Calculations on NbMo2S4 in #12 with PET-OMat-S (machine-learned potential) yield a formation energy of -0.77 eV per atom.
With MACE-MPA-0 (machine-learned potential), we obtain for Sr3CoN3 in #63 a formation energy of -0.54 eV per atom.
Calculations on Ga2Al4N5P in P3m1 with MS1 yield a formation energy of -0.89 eV per atom.
With DFT (r2SCAN), we obtain for PdAg3 in #194 a formation energy of -0.06 eV per atom.
Calculations on MgSc2SiO6 in #148 with RPA@r2SCAN yield a formation energy of -3.34 eV per atom.
Calculations on Cs2PbCl5Br in #107 with DFT (r2SCAN) yield a formation energy of -1.57 eV per atom.
With hybrid DFT (HSE06), we obtain for CaPtS3 in P63/mmc (remark: doubtful: it includes the strain energy of another functional's geometry) a formation energy of -0.83 eV per atom.
With hybrid DFT (HSE06), we obtain for Al3As2Se in #164 (remark: doubtful: it includes the strain energy of another functional's geometry) a formation energy of -0.44 eV per atom.
With r2SCAN+rVV10, we obtain for Ni6Cu2Zn in #69 a formation energy of -0.02 eV per atom.
With r2SCAN+D3(BJ), we obtain for C4H4I2 in #2 a formation energy of 0.05 eV per atom.
Calculations on Y2Co3NiSi4 in C222 with PET-OMat-S (machine-learned potential) yield a formation energy of -0.83 eV per atom.
With DFT (PBEsol), we obtain for Sc2MoO6 in #121 a formation energy of -2.89 eV per atom.